Calculated properties

Calculations on trimethylindium adsorbed on a full inhibitor layer of butanethiol (bound by BuSH → C4H9S* + ½ H2; 5.6 per nm²), less one molecule per cell, on pristine (100) surface of TiN (1.78 nm² cell, gas at 10 Pa) with transition-state theory on r2SCAN+rVV10 (remark: not checked against measurements; its electronic state is in doubt; the reference layer relaxed to a lower form; with estimated vibrations) yield a log10 of the equilibrium fractional coverage by the intact molecule, ignoring reactions (250 °C) of -8.8.
Calculations on the reaction O-H* + Ru(EtCp)2 → O-Ru(EtCp)* + EtCpH (Ru(EtCp)2 = bis(ethylcyclopentadienyl)ruthenium) at a full inhibitor layer of acetylacetone (enol) (bound by Hacac + OH* → C5H7O2* + H2O; 2.5 per nm²), less one molecule per cell, on disordered RuO2 layer on Ru(0001), with 3.8 OH per nm² (a model of ruthenium's native oxide) (1.57 nm² cell, gas at 10 Pa) with transition-state theory on r2SCAN+rVV10 (remark: not checked against measurements; from a constrained structure, not a true saddle; its electronic state is in doubt; one patch of a glass that a learned potential made; with estimated vibrations) yield a log10 of the net rate per site in s⁻¹, ignoring competing reactions (150 °C) of -15.1, a log10 of the net rate per site in s⁻¹, ignoring competing reactions (250 °C) of -12.3 and a log10 of the net rate per site in s⁻¹, ignoring competing reactions (350 °C) of -10.6.
Calculations on the reaction MoCl5 → MoCl4* + Cl* at a full inhibitor layer of acetylacetone (enol) (bound by Hacac + OH* → C5H7O2* + H2O; 3.3 per nm²) on amorphous HfO2 surface bearing 6.7 OH groups per nm² (1.19 nm² cell, gas at 10 Pa) with transition-state theory on optB88-vdW//r2SCAN+rVV10 (remark: not checked against measurements; an electron may have moved between the precursor and the surface; from a constrained structure, not a true saddle; one patch of a glass that a learned potential made; the adsorbed precursor is ionized, so this holds only at about one per cell; the top may be a constrained point on the way into the layer; the top of the way in, as none of the reaction's own was located; with estimated vibrations) yield a log10 of the rate constant of the reaction from the adsorbed state in s⁻¹ (400 °C) of -6.7.
Calculations on the reaction [C4H9S]* + CoCp(CO)2 → [C4H9S]Co(C5H5)(CO)* + CO (CoCp(CO)2 = dicarbonyl(cyclopentadienyl)cobalt) at a full inhibitor layer of butanethiol (bound by BuSH → C4H9S* + ½ H2; 6.1 per nm²), less one molecule per cell, on clean Cu(111) (1.48 nm² cell, gas at 10 Pa) with transition-state theory on r2SCAN+rVV10 (remark: not checked against measurements; with estimated vibrations) yield a Arrhenius activation energy of desorption of the gaseous product (250 °C) of 0.39 eV, a log10 of the prefactor of desorption of the gaseous product in s⁻¹ (250 °C) of 15.4 and a log10 of the rate constant of desorption of the gaseous product in s⁻¹ (250 °C) of 11.6.
Calculations on tris(acetylacetonato)ruthenium adsorbed on a full inhibitor layer of bis(dimethylamino)dimethylsilane (bound by SiMe2(NMe2)2 → SiC6H17N2* + ½ H2; 1.9 per nm²) on clean Ru(0001) (1.57 nm² cell) with transition-state theory on r2SCAN+rVV10 (remark: not checked against measurements; with estimated vibrations) yield a Arrhenius activation energy of molecular desorption (250 °C) of 0.97 eV, a log10 of the prefactor of molecular desorption in s⁻¹ (250 °C) of 19.6, a log10 of the rate constant of molecular desorption in s⁻¹ (150 °C) of 8.0, a log10 of the rate constant of molecular desorption in s⁻¹ (250 °C) of 10.2 and a log10 of the rate constant of molecular desorption in s⁻¹ (350 °C) of 11.7.
With transition-state theory on r2SCAN+rVV10, we obtain for the reaction MoCl5 → MoCl5* (between the inhibitors) at a full inhibitor layer of butanethiol (bound by BuSH → C4H9S* + ½ H2; 6.1 per nm²), less one molecule per cell, on clean W(110) (1.48 nm² cell, gas at 10 Pa) (remark: not checked against measurements; from a constrained structure, not a true saddle; the adsorbed precursor is ionized, so this holds only at about one per cell; the inhibitors move aside, over an unknown barrier; the reference layer relaxed to a lower form; the top may be a constrained point on the way into the layer; with estimated vibrations) a log10 of the net rate per site in s⁻¹, ignoring competing reactions (250 °C) of 4.1, a log10 of the net rate per site in s⁻¹, ignoring competing reactions (400 °C) of 4.1 and a log10 of the net rate per site in s⁻¹, ignoring competing reactions (550 °C) of 4.0.
Calculations on the reaction Ru(EtCp)2 → C14H17Ru* + H* (by C-H scission, on the surface's metal atoms; Ru(EtCp)2 = bis(ethylcyclopentadienyl)ruthenium) at a full inhibitor layer of butanethiol (bound by BuSH → C4H9S* + ½ H2; 5.0 per nm²), less one molecule per cell, on Mo(110) with a (2×1) overlayer of 0.5 ML O in threefold hollow sites (1.82 nm² cell, gas at 10 Pa) with transition-state theory on optB88-vdW//r2SCAN+rVV10 (remark: not checked against measurements; an unconfirmed saddle; assumes that the H is carried off; the reference layer relaxed to a lower form; with estimated vibrations) yield a log10 of the net rate per site in s⁻¹, ignoring competing reactions (150 °C) of -17.3, a log10 of the net rate per site in s⁻¹, ignoring competing reactions (250 °C) of -14.3 and a log10 of the net rate per site in s⁻¹, ignoring competing reactions (350 °C) of -12.1.
Calculations on the reaction [C6H6O3P]* + Ru(tmm)(CO)3 → [C6H6O3P]Ru(tmm)(CO)2* + CO (Ru(tmm)(CO)3 = tricarbonyl(trimethylenemethane)ruthenium) at a full inhibitor layer of phenylphosphonic acid (bound by PhPO3H2 + OH* → PC6H6O3* + H2O; 3.4 per nm²), less one molecule per cell, on amorphous SiO2 with 4.1 OH per nm² (1.45 nm² cell, gas at 10 Pa) with transition-state theory on rev-vdW-DF2//r2SCAN+rVV10 (remark: not checked against measurements; an unconfirmed saddle; one patch of a glass that a learned potential made; the slab has a lower form; with estimated vibrations) yield a log10 of the net rate per site in s⁻¹, ignoring competing reactions (150 °C) of -13.4, a log10 of the net rate per site in s⁻¹, ignoring competing reactions (250 °C) of -10.9 and a log10 of the net rate per site in s⁻¹, ignoring competing reactions (350 °C) of -9.2.